Calculated properties

1. GaN(10-10), initially unterminated, after 6.1 N/nm² were exchanged for 3 F each, 0.99 nm² cell: HSE06//r²SCAN+rVV10 (remark: a rebuilt layer, which a real surface needn't reach) ΔV_vac relative to the unmodified surface, referenced to the bulk-like potential in the slab interior 2.98 eV
2. diamond(100)-(2×1), with one H on each dimer atom, after replacing 11.9 H per nm² by Cl, 1.01 nm² cell: HSE06//r²SCAN+rVV10 (remark: r2SCAN+rVV10 missed its lab check on level shifts) ΔV_vac relative to the unmodified surface, referenced to the bulk-like potential in the slab interior 2.47 eV
3. initially bare 4H-SiC(11-20) after adsorption of 7.5 I per nm², 1.07 nm² cell: rev-vdW-DF2//r²SCAN+rVV10 (remark: r2SCAN+rVV10 missed its lab check on level shifts) ΔV_vac relative to the unmodified surface, referenced to the bulk-like potential in the slab interior -0.30 eV
4. initially clean monoclinic HfO2(-111) with 5.3 HCl per nm² adsorbed, 1.31 nm² cell: HSE06//r²SCAN+rVV10 (remark: a rebuilt layer, which a real surface needn't reach) ΔV_vac relative to the unmodified surface, referenced to the bulk-like potential in the slab interior 0.87 eV
5. initially bare rutile GeO2(110), after replacing 3.7 O per nm² by S, 1.07 nm² cell: RPBE//r²SCAN+rVV10 (remark: a rebuilt layer, which a real surface needn't reach; sensitive to the slab's thickness) ΔV_vac relative to the unmodified surface, referenced to the bulk-like potential in the slab interior -0.10 eV
6. initially bare tetragonal SrTiO3(001), TiO2-ended, after replacing 5.0 O per nm² by 2 F each, 1.21 nm² cell: HSE06//r²SCAN+rVV10 (remark: a rebuilt layer, which a real surface needn't reach; the slab may be too thin) ΔV_vac relative to the unmodified surface, referenced to the bulk-like potential in the slab interior 0.80 eV
7. initially bare α-Al2O3(1-102), after replacing 4.1 O per nm² by 2 Br each, 1.22 nm² cell: r²SCAN+rVV10 (remark: a rebuilt layer, which a real surface needn't reach) ΔV_vac relative to the unmodified surface, referenced to the bulk-like potential in the slab interior 1.66 eV
8. reconstructed amorphous Si3N4 containing F and NH, after uptake of 3.4 HF per nm², 1.16 nm² cell: HSE06//r²SCAN+rVV10 (remark: a rebuilt layer, which a real surface needn't reach; one patch of a glass that a learned potential made) ΔV_vac relative to the unmodified surface, referenced to the bulk-like potential in the slab interior -0.37 eV
9. initially bare MgO(100) after substitution of 5.7 O/nm² by S, 1.41 nm² cell: r²SCAN+rVV10 (remark: a rebuilt layer, which a real surface needn't reach) ΔV_vac relative to the unmodified surface, referenced to the bulk-like potential in the slab interior 2.08 eV
10. Si(111)-(2×2) with adatoms and rest atoms, originally bare, with an adsorbed HBr density of 3.9 nm⁻², 1.53 nm² cell: HSE06//r²SCAN+rVV10 (remark: a rebuilt layer, which a real surface needn't reach; r2SCAN+rVV10 missed its lab check on level shifts) ΔV_vac relative to the unmodified surface, referenced to the bulk-like potential in the slab interior 0.41 eV
11. reconstructed α-cristobalite SiO2(101) with NH2, after adsorbing 3.7 HF per nm², 1.63 nm² cell: r²SCAN+rVV10 (remark: the surface is metastable, as it has a lower form) ΔV_vac relative to the unmodified surface, referenced to the bulk-like potential in the slab interior 0.38 eV
12. initially bare monoclinic WO3(001), after replacing 3.7 O per nm² by S, 1.08 nm² cell: HSE06//r²SCAN+rVV10 ΔV_vac relative to the unmodified surface, referenced to the bulk-like potential in the slab interior -0.88 eV
13. OH-covered m-ZrO2(001) with 7.5 nm⁻² bridge-bonded OH, after one-for-one Cl-for-OH exchange of 5.6 OH nm⁻², 1.07 nm² cell: HSE06//r²SCAN+rVV10 ΔV_vac relative to the unmodified surface, referenced to the bulk-like potential in the slab interior 0.93 eV
14. initially bare bixbyite Y2O3(111), after replacing 1.5 O per nm² by S, 1.94 nm² cell: RPBE//r²SCAN+rVV10 ΔV_vac relative to the unmodified surface, referenced to the bulk-like potential in the slab interior 0.96 eV
15. GaAs (110) surface, bare before adsorption, with 17.7 × 10¹⁴ Br atoms/cm² adsorbed, 1.35 nm² cell: rev-vdW-DF2//r²SCAN+rVV10 (remark: a lower structure may exist; a rebuilt layer, which a real surface needn't reach; r2SCAN+rVV10 missed its lab check on level shifts) ΔV_vac relative to the unmodified surface, referenced to the bulk-like potential in the slab interior 0.60 eV
16. initially clean rutile SnO2(110) with 7.0 O atoms per nm² each replaced by 2 F atoms, 1.29 nm² cell: HSE06//r²SCAN+rVV10 (remark: a rebuilt layer, which a real surface needn't reach; sensitive to the slab's thickness) ΔV_vac relative to the unmodified surface, referenced to the bulk-like potential in the slab interior 2.12 eV